Simulation summary

double perovskite TaHoBa2O6 / r2SCAN meta-GGA / maximum oxygen nuclear quadrupole resonance (NQR) frequency 0.160 MHz
cubic FeMnSr2O6 (Fm-3m) / r2SCAN+U / maximum oxygen nuclear quadrupole resonance (NQR) frequency 2.11 MHz